Calculated properties

near-interface Al vacancy in Al₂O₃/Al₀.₂₅Ga₀.₇₅N(0001), Al₀.₂₅Ga₀.₇₅N (0001) Ga-face against Al₂O₃, interface 1, 3.4 Å into Al₀.₂₅Ga₀.₇₅N, site bonded to 4 N
functional: hybrid DFT (HSE06)
remark: one site in one model; the defect moves or rebonds away from this site
total spin magnetic moment (q = +3): 0.00 μ_B
shortest N-N distance across the vacancy in charge state +3: 1.13 Å

Ir(111), with a quarter layer of O in fcc hollows (2×2), Cl atom (in Cl3MoO; bonded to Mo; one of 2 alike) of reacted MoOCl4 (split into Cl3MoO (on Ir and O) and Cl (on Ir)), coverage 0.98 per nm²
functional: r²SCAN ΔSCF on r²SCAN+rVV10 geometries
remark: not checked against measurements; other products may be lower
BE(Cl 2p3/2) + Φ(adsorbate-free surface) − BE(Cl 2p3/2, Cl bonded to Mo in MoOCl₄ gas): -2.28 eV
Cl 2p3/2 BE shift, initial-state part (adsorbate-free surface WF added, reference: Cl bonded to Mo in gas-phase MoOCl₄): -0.09 eV
Cl 2p3/2 BE shift due to final-state effects, referenced to Cl bound to Mo in MoOCl₄ vapor (WF of the adsorbate-free surface added to the BE): -2.19 eV

hydroxylated wurtzite ZnO(0001) (5.6 bridging OH/nm²), surface Zn atom (bonded to 3 O, and to N of the adsorbate; 1.2 Å below the adsorbate-free surface's top heavy atom; one of 2 alike) beside the adsorbed product of the step O-H* + Hf(NMe2)4 → O-Hf(NMe2)3* + HNMe2, surface concentration Γ = 0.92 nm⁻²
functional: r²SCAN ΔSCF on r²SCAN+rVV10 geometries
remark: its lab check passed, but had no case like this; the slab has an unscreened polarization field; the slab's own field lowers the top's lines by roughly 0.2 eV against the substrate's; its calibration, in a metal, may not carry over; the product may have lower forms
Zn 2p3/2 binding energy (referenced to the vacuum level of the adsorbate-free surface, calibrated to one measured line): 1024.16 eV

m-HfO₂, S–Ti defect pair (S_O–Ti_Hf), charge -1, spin 1/2, on the O site with 3 Hf at a mean 2.08 Å, about C1 symmetry, nucleus: Ti with 5 O at 1.91 to 2.20 Å and 1 S at 2.31 Å, part of the defect and with the most spin
functional: hybrid DFT (HSE06)
remark: not checked against measurements
⁴⁷Ti quadrupolar coupling constant: 48.7 MHz
nuclear quadrupole coupling asymmetry η: 0.80

hexagonal MoP (space group P6̄m2), vacancy-mediated migration of vanadium, substitutional on the Mo site, paired with a Mo vacancy, chemical potentials limited by the elemental phases or spontaneous vacancy formation, competing compounds neglected
functional: optB86b-vdW on r²SCAN geometries
remark: the same calculation in r2SCAN missed its lab check; diffusion in real samples may be far faster
activation energy for diffusion including vacancy formation in the molybdenum-rich limit: 6.18 eV
activation energy for diffusion including vacancy formation in the phosphorus-rich limit: 4.81 eV

cubic ordered Mg₀.₁₂₅Zn₀.₈₇₅Se (space group F4̄3m), Ge substitutional on Se (Ge_Se), ordered-alloy host, Wyckoff position 16e, coordinated by 4 Zn atoms (mean bond length 2.47 Å)
functional: hybrid DFT (HSE06)
remark: a charge may not be stable; the host's gap may be too narrow
charge-state transition level (2+/+) referenced to the VBM: 0.61 eV
charge-state transition level (2+/+) under the CBM: 1.89 eV
charge-state transition level (+/0) referenced to the VBM: 0.76 eV
charge-state transition level (+/0) under the CBM: 1.73 eV

interstitial H in amorphous In-Sn-Zn oxide (In:Sn:Zn = 4:1:1), 150-atom sample no. 4, Fermi level at the conduction band minimum, against ½H2
functional: DFT (r2SCAN)
remark: a learned potential made the glass; not checked against measurements
formation energy at the most stable site in charge state +1: -1.56 eV
lowest formation energy over sites at charge -1, considering only hydride configurations at -1: 1.44 eV

clean anatase TiO₂(101) surface, surface Ti atom (bonded to 5 O, and to N of the adsorbate; 0.6 Å below the adsorbate-free surface's top heavy atom) beside intact adsorbed SiMe3(NMe2), surface concentration Γ = 0.86 nm⁻²
functional: r²SCAN on r²SCAN+rVV10 geometries
remark: less sure, as electrons probably drifted into a level that the hole pulls down
Ti Bader charge (core-hole state, incl. hole charge): 2.07 e

gaseous Zr(vinyl)(NMe2)3, name: tris(dimethylamido)(vinyl)zirconium
functional: PBE0-D3(BJ)//ωB97X-D3(BJ)
remark: not checked against measurements
ionisation energy (vertical): 7.37 eV
AIE (cation rearranges): 6.79 eV

Pd on Cu sites at the (211) twin boundary in θ-CuAl₂, solute swapped for a Cu atom 0.5 Å from the plane of the boundary, one per 0.74 nm² of boundary area
functional: DFT (r2SCAN)
remark: not checked against measurements
energy change on moving the solute from a substitutional site in bulk CuAl₂ to the segregation site: -0.17 eV

initially bare Cu(111), then modified (added H: 13.7 per nm²), recoil ejection of H from the surface, kick along the outward normal to the H atom, which has 3 H-Cu bonds to the surface and is outermost, 0.66 nm² cell at 0 K, one trajectory after a recoil of 2.76 eV
functional: r²SCAN molecular dynamics
maximum attractive force on the departing H atom: 2.05 eV/Å
height of the H atom above its initial position when the force peaks: 0.89 Å
ejection angle from the surface normal as the H clears the surface: 3 deg
in-plane Ek of the H recoil as it escapes the surface: 0.00 eV
total kinetic energy of the slab atoms at the moment the H comes clear: 0.01 eV
greatest atomic displacement in the substrate at the instant the recoiling H escapes: 0.03 Å

Co on Si's site near the interface of pseudomorphic Si0.75Ge0.25 on Si(001), interface 1, 2.1 Å into Si₀.₇₅Ge₀.₂₅, 4×Si coordination
functional: hybrid DFT (HSE06)
remark: one site in one model
spacing of the (q/q−1) and (q+1/q) charge transition levels, U_eff = ε(q/q−1) − ε(q+1/q), at q = -1: 0.38 eV